First-principles data

r2SCAN run on Y3Cu2Sn4 (#12) finished: average imaginary part of the interband relative permittivity (800–2500 nm) = 27
r2SCAN run on NbCoNiRh (#47) finished: average imaginary part of the interband relative permittivity (800–2500 nm) = 31
r2SCAN run on La2VZnN (#123) finished: average imaginary part of the interband relative permittivity (800–2500 nm) = 28
r2SCAN run on Ca3Pd4P4 (Immm) finished: average imaginary part of the interband relative permittivity (800–2500 nm) = 20
r²SCAN+rVV10 run on In3SnSe4 (#139) finished: average imaginary part of the interband relative permittivity (800–2500 nm) = 14
r2SCAN run on Sc5CP2 (#55) finished: average imaginary part of the interband relative permittivity (800–2500 nm) = 25
r2SCAN run on Ca2Cu3ZnP4 (#115) finished: average imaginary part of the interband relative permittivity (800–2500 nm) = 6.1
r2SCAN run on TiPd6Au2 (#12) finished: average imaginary part of the interband relative permittivity (800–2500 nm) = 57
r2SCAN run on NbRhPtZn (I-4m2) finished: average imaginary part of the interband relative permittivity (800–2500 nm) = 34
r2SCAN run on Sc2RhSi3 (P63/mmc) finished: average imaginary part of the interband relative permittivity (800–2500 nm) = 25
r2SCAN run on KRh2As2 (#139) finished: average imaginary part of the interband relative permittivity (800–2500 nm) = 8.7
r2SCAN run on WPdPt14 (#123) finished: average imaginary part of the interband relative permittivity (800–2500 nm) = 83
r2SCAN run on LiCaAlSi2 (#119) finished: average imaginary part of the interband relative permittivity (800–2500 nm) = 10
r2SCAN run on HfZrSi2 (Amm2) finished: average imaginary part of the interband relative permittivity (800–2500 nm) = 37
r2SCAN run on Mo2GaB (#194) finished: average imaginary part of the interband relative permittivity (800–2500 nm) = 18
r2SCAN run on La3IrAl3Si2 (#189) finished: average imaginary part of the interband relative permittivity (800–2500 nm) = 16